Simulation summary

At the r²SCAN level, Zr2RhAu (P4/mmm, #123) shows a computed E_gap of 0.00 eV. At the r²SCAN level, Ir-193 Mossbauer data on La2Ir3In5 (Cmc21, #36) shows a ⟨δ⟩ relative to Ir metal of 0.38 mm/s.